Relaxed structures from a DFT study of an O vacancy near the interface of amorphous HfO2 on monolayer WS2

They can include metastable forms and reference structures, such as a clean host or a free molecule. Learned potentials proposed many of the starting structures, and made any amorphous part.

A periodic cell (H16Hf92O191S64W32), relaxed in HSE06+D3(BJ):
395
Lattice="12.6809 10.9819 0 -12.6808 10.9819 0 0 0 19.6542" pbc="T T T"
S 1.294 1.369 1.535
S -3.455 4.104 1.529
S -0.284 4.105 1.53
S -1.873 6.849 1.506
S -5.059 6.861 1.516
S 1.299 6.857 1.522
S 7.622 6.861 1.513
S -9.794 9.618 1.526
S -6.644 9.613 1.544
S -3.464 9.626 1.542
S -0.279 9.617 1.506
S 2.885 9.618 1.53
S 6.035 9.614 1.545
S 9.216 9.622 1.532
S 1.293 12.35 1.54
S -8.231 12.354 1.538
S -5.059 12.351 1.523
S 4.448 12.354 1.54
S 7.62 12.352 1.521
S 10.81 12.358 1.545
S -6.646 15.092 1.527
S -3.454 15.083 1.53
S -0.283 15.085 1.531
S 6.034 15.094 1.528
S -1.873 17.829 1.502
S 1.3 17.836 1.52
S -0.278 20.598 1.5
S 2.87 4.109 1.551
S 4.443 6.873 1.55
S -1.87 12.357 1.551
S 2.87 15.089 1.554
S 4.443 17.854 1.551
W -1.861 8.684 3.05
W -1.861 19.666 3.043
W -0.288 0.444 3.08
W -1.872 3.208 3.09
W 1.289 3.193 3.099
W -6.637 5.946 3.076
W -3.47 5.946 3.06
W -0.288 5.943 3.069
W 2.873 5.944 3.09
W 6.043 5.946 3.074
W -8.222 8.697 3.092
W -5.06 8.685 3.072
W 1.296 8.688 3.066
W 4.459 8.697 3.094
W 7.621 8.686 3.069
W -9.811 11.438 3.093
W -6.642 11.44 3.087
W -3.475 11.447 3.081
W -0.287 11.426 3.087
W 2.87 11.438 3.097
W 6.039 11.44 3.087
W 9.207 11.445 3.074
W -8.221 14.181 3.091
W -5.054 14.184 3.07
W -1.872 14.191 3.093
W 1.289 14.175 3.103
W 4.46 14.181 3.094
W 7.626 14.184 3.069
W -3.47 16.928 3.057
W -0.288 16.925 3.067
W 2.873 16.926 3.091
W 1.296 19.67 3.061
S 1.276 1.355 4.638
S -3.471 4.126 4.624
S -0.291 4.131 4.636
S 2.882 4.116 4.647
S -5.048 6.86 4.619
S -1.887 6.858 4.599
S 1.291 6.863 4.628
S 4.467 6.859 4.635
S 7.634 6.861 4.615
S -9.815 9.6 4.634
S -6.63 9.606 4.642
S -3.456 9.581 4.585
S -0.284 9.582 4.606
S 2.867 9.599 4.638
S 6.053 9.605 4.642
S 9.227 9.582 4.581
S -1.891 12.348 4.633
S 1.277 12.338 4.644
S 10.79 12.346 4.628
S -8.223 12.352 4.644
S -5.06 12.362 4.633
S 4.46 12.352 4.646
S 7.624 12.36 4.629
S -6.629 15.104 4.626
S -3.472 15.11 4.624
S -0.291 15.116 4.638
S 6.053 15.103 4.628
S -1.888 17.842 4.594
S 1.29 17.847 4.627
S 4.466 17.842 4.636
S -0.285 20.564 4.599
S 2.883 15.099 4.65
H -3.655 10.12 6.694
H 9.045 10.101 6.713
H -1.417 7.454 6.971
H -1.425 18.405 6.97
H -3.682 3.404 7.156
O -10.204 13.031 7.23
O 2.481 13.024 7.245
H -3.682 14.403 7.167
O -0.799 10.671 7.281
O 11.869 10.668 7.265
O -0.64 2.577 7.35
O -0.548 7.535 7.371
O -3.542 10.793 7.368
O 9.134 10.781 7.384
O -0.638 13.568 7.353
O -0.554 18.499 7.364
H -6.389 16.425 7.457
H 6.291 16.415 7.472
O 1.588 4.783 7.626
O -5.962 6.296 7.577
O 6.723 6.304 7.57
Hf -1.969 12.188 7.565
Hf 10.703 12.186 7.574
O 1.59 15.757 7.642
O 3.627 6.636 7.657
O 3.626 17.605 7.678
O -8.388 9.813 7.838
O -7.361 14.885 7.815
O 5.321 14.869 7.833
O 4.302 9.806 7.851
O -3.753 13.808 7.926
O 8.937 13.797 7.921
O -10.79 9.796 7.961
O 1.9 9.791 7.98
Hf 1.032 2.876 8.338
Hf 3.588 4.749 8.302
O -1.684 5.021 8.345
Hf -9.603 11.521 8.331
Hf 3.091 11.515 8.34
O -7.521 12.092 8.273
O 5.172 12.079 8.283
Hf 3.587 15.714 8.319
Hf -0.035 9.303 8.424
Hf 1.031 13.847 8.355
O -1.694 16.01 8.365
Hf -0.047 20.279 8.398
O -5.134 8.994 8.503
O 7.564 8.976 8.541
Hf 0.093 5.84 8.577
Hf -9.447 8.243 8.639
Hf 0.092 16.815 8.594
Hf 3.243 8.237 8.654
Hf -6.105 13.592 8.676
Hf 6.582 13.578 8.693
Hf -6.721 10.23 8.867
Hf 5.975 10.216 8.877
O 1.281 7.532 9.076
O 1.272 18.527 9.069
O 1.058 1.143 9.307
Hf 7.189 7.04 9.286
Hf -5.487 7.063 9.277
O -5.199 11.667 9.269
O 7.498 11.657 9.294
O 1.037 12.108 9.319
O -3.586 6.441 9.45
O -1.988 8.852 9.426
Hf -3.591 10.064 9.423
Hf 9.104 10.058 9.45
O -1.976 19.822 9.427
O -2.231 11.709 9.459
O 10.461 11.709 9.47
O -3.587 17.429 9.482
O 2.958 3.228 9.597
Hf -3.072 4.42 9.618
O -7.393 8.095 9.584
O 5.288 8.087 9.595
O 2.951 14.189 9.613
O -5.206 15.389 9.586
Hf -3.076 15.401 9.639
O 7.488 15.361 9.589
O 0.555 4.274 9.896
O 0.535 15.243 9.893
O 3.707 5.557 10.19
O 3.722 16.504 10.209
O -9.522 11.167 10.339
O 3.157 11.17 10.343
O 0.42 20.728 10.344
O 0.437 9.711 10.379
O -0.493 6.556 10.462
O -6.736 13.534 10.54
O -0.465 17.54 10.488
O -1.583 3.21 10.597
O 5.954 13.52 10.559
O -1.587 14.183 10.613
O 3.049 8.293 10.775
O -6.914 10.581 10.8
O 5.78 10.574 10.803
O 3.051 19.274 10.756
O -4.241 8.545 10.874
O 8.485 8.568 10.921
Hf -2.473 7.362 10.957
O -4.137 13.635 11.041
Hf -2.454 18.337 10.976
O -6.195 6.218 11.093
O 6.48 6.228 11.11
O 8.549 13.631 11.069
Hf 0.875 7.947 11.197
Hf -11.509 11.527 11.196
Hf 1.164 11.511 11.21
Hf 0.874 18.982 11.181
Hf -8.066 6.984 11.3
Hf 4.608 6.988 11.327
O -3.814 10.931 11.332
Hf -2.382 12.556 11.344
O -2.427 5.354 11.39
O 8.898 10.941 11.364
Hf -5.582 12.056 11.438
Hf 10.305 12.568 11.356
O -2.413 16.334 11.404
Hf 2.957 4.003 11.471
Hf 7.102 12.039 11.466
Hf 2.991 14.943 11.499
Hf -0.486 4.686 11.642
Hf -5.838 15.15 11.58
Hf 6.864 15.138 11.588
Hf -0.472 15.653 11.662
Hf -8.659 10.193 11.883
Hf 4.035 10.21 11.886
O 1.515 5.427 11.981
O 1.536 16.326 11.998
O 1.808 2.314 12.108
O -1.046 8.263 12.145
O 1.815 13.269 12.131
O -0.62 0.804 12.208
O -0.644 11.753 12.216
O -1.018 19.258 12.157
O 4.891 4.257 12.311
O 4.919 15.202 12.339
O -7.474 8.601 12.507
O 5.201 8.614 12.511
O -10.644 10.201 12.474
O 2.075 10.251 12.514
Hf -4.417 9.305 12.786
Hf 8.376 9.332 12.835
O -3.402 7.408 13.017
O 1.528 7.887 13.049
O -3.361 18.405 13.039
O 1.516 18.836 13.034
O -4.478 4.69 13.073
O -8.174 11.613 13.084
O 4.582 11.631 13.063
O -5.822 13.418 13.058
O 6.885 13.409 13.081
O -4.488 15.673 13.057
O 3.766 17.514 13.134
O 3.782 6.547 13.184
O -5.566 10.876 13.182
O 7.165 10.863 13.216
O -2.875 12.683 13.32
O 9.85 12.693 13.341
O -0.366 3.596 13.378
O -0.365 14.542 13.389
O -2.728 9.839 13.55
O 10.101 9.849 13.573
O -0.467 17.101 13.65
O 2.794 4.041 13.696
O -0.481 6.164 13.684
O 2.821 14.985 13.726
Hf 1.798 6.083 14.007
Hf 1.804 17.033 13.991
Hf 1.329 2.628 14.146
Hf -1.619 7.956 14.077
Hf -1.532 18.922 14.095
O -6.648 5.971 14.221
O 6.044 5.985 14.227
Hf -1.496 11.354 14.157
Hf 11.277 11.386 14.161
Hf 1.344 13.573 14.169
Hf -7.681 7.741 14.344
Hf -4.139 14.012 14.303
Hf 8.563 14.014 14.315
Hf -4.617 6.305 14.431
Hf 5.06 7.78 14.357
O -5.497 8.329 14.412
O 7.224 8.337 14.423
Hf 1.618 9.453 14.407
Hf -6.784 11.892 14.449
Hf -4.595 17.288 14.418
Hf 1.545 20.414 14.373
Hf 4.651 4.506 14.465
O -0.416 9.603 14.545
Hf 5.931 11.88 14.476
Hf 4.67 15.45 14.48
O -11.083 11.499 14.632
O 1.727 11.523 14.703
O -9.155 9.093 14.834
O 3.569 9.097 14.868
O -7.874 13.512 15.146
Hf -1.101 4.799 15.207
O -2.668 6.197 15.166
O 4.819 13.484 15.182
Hf -1.099 15.748 15.181
O -2.663 17.135 15.159
O 0.954 4.564 15.336
O 0.961 15.533 15.337
O -0.221 1.826 15.397
O 1.36 7.541 15.395
O -0.222 12.741 15.375
O 1.339 18.516 15.361
O -2.483 3.298 15.501
O -4.855 4.553 15.543
O 3.432 5.823 15.509
O -5.149 12.774 15.549
O -2.485 14.25 15.476
O -4.853 15.526 15.53
O 3.458 16.836 15.477
O 7.551 12.788 15.569
O -6.986 10.308 15.659
O 5.719 10.296 15.681
O -2.48 11.525 15.836
O 10.25 11.527 15.816
O -2.686 8.715 15.905
O 10.01 8.696 15.873
O 2.279 2.579 16.099
O 2.282 13.57 16.14
O -7.457 7.812 16.375
O 5.259 7.813 16.393
O -0.684 17.52 16.421
O -0.672 6.522 16.47
O 7.88 6.949 16.501
O -4.828 6.971 16.513
Hf -5.64 8.919 16.585
Hf 7.082 8.909 16.62
O -11.055 9.674 16.622
O -7.379 15.508 16.615
O 5.297 15.51 16.622
O 1.663 9.672 16.669
Hf -11.405 11.709 16.713
Hf 1.299 11.704 16.746
Hf -8.809 9.51 16.835
Hf 3.905 9.507 16.874
Hf -1.442 2.107 17.077
Hf -2.475 7.127 17.146
O 8.113 10.533 17.137
Hf -1.445 13.071 17.058
Hf -8.437 13.434 17.1
Hf 4.247 13.437 17.132
Hf -2.493 18.086 17.124
O -0.826 4.088 17.195
O -4.597 10.508 17.178
O -0.837 15.063 17.169
Hf 0.826 18.712 17.241
Hf 1.25 3.981 17.301
Hf 0.856 7.72 17.273
Hf 10.296 10.179 17.332
O -9.346 11.513 17.283
O 3.353 11.516 17.336
Hf 1.241 14.965 17.31
Hf -5.463 16.057 17.346
Hf -5.47 5.093 17.356
Hf -2.398 10.185 17.376
O -0.597 11.117 17.443
Hf 3.82 5.981 17.472
O 12.09 11.129 17.46
Hf -4.924 12.532 17.514
Hf 7.763 12.547 17.535
Hf 3.807 16.984 17.456
O 3.08 7.91 17.829
O 1.64 16.908 17.85
O 3.045 18.907 17.804
O 1.661 5.911 17.879
O -6.873 12.541 17.922
O 0.584 2.218 18.031
O -1.017 8.459 17.96
O 5.816 12.543 17.952
O 0.563 13.201 18.036
O -1.053 19.43 17.956
O 3.267 3.982 18.055
O -7.058 9.479 18.137
O -4.856 14.414 18.149
O 3.263 14.991 18.063
O -3.502 5.67 18.248
O 5.662 9.486 18.164
O -2.933 12.257 18.207
O 9.749 12.267 18.203
O 7.82 14.432 18.162
O -3.624 8.533 18.315
O 8.993 8.532 18.255
O -3.503 16.642 18.257
O -7.014 6.103 18.539
O 5.686 6.075 18.547
H -6.884 10.366 18.479
H 5.827 10.379 18.496
H -3.133 4.882 18.653
H -3.134 15.857 18.667
H 5.849 6.827 19.12
H -6.852 6.877 19.082
H 8.904 8.43 19.204
H -3.692 8.404 19.261
